[GGA-PBEsol] AlGa2BP4 (space group Amm2) (remark: doubtful): ε_s = 12
[GGA-PBEsol] KNaH2 (space group R3m): ε_s = 12
[GGA-PBEsol] SnPbO3 (space group R-3): ε_s = 11 [experimental value: SnPbO3 (phase not stated): static permittivity = 12 (ceramic, 293 K, at 1 MHz, high dielectric loss)]
[GGA-PBEsol] AlAg2NaCl6 (space group R3): ε_s = 9
[GGA-PBEsol] scheelite NbYO4, +0.8% biaxial strain in the (001) plane: ε_s = 21
[LDA] cubic diamond (C): ε_s = 6 [experimental value: static permittivity = 5.5 (diamond, undoped)]
[GGA-PBEsol] BiNa5F8 (space group C2/m) (remark: doubtful: it relaxed to a cell whose proportions differ from the given one's by over 8%): ε_s = 6
[GGA-PBEsol] ScZnRhO4 (space group Imma), +1.5% biaxial strain in the (100) plane (remark: doubtful): ε_s = 16
[GGA-PBEsol] CaBiAsO6 (space group P312), +0.5% biaxial strain in the (11-20) plane: ε_s = 12
[GGA-PBEsol] wolframite-type VInO4, +1.5% biaxial strain in the (100) plane: ε_s = 32
[AM05] Na4Cl3Br (space group Pm-3m): ε_s = 8
[r2SCAN+D3(BJ)] HfGe5N8 (space group I-4): ε_s = 15
[GGA-PBEsol] TiBaO3 (space group R-3): ε_s = 17 [experimental value: TiBaO3 (P4mm): static permittivity = 1200 (at 1 MHz)]
[r²SCAN] Mg2Zn2STe3 (space group Pmm2): ε_s = 9
[r2SCAN+D4] cubic MgRbCl3, -0.5% biaxial strain in the (110) plane: ε_s = 8
[r²SCAN] LuNaO2 (space group P63/mmc): ε_s = 14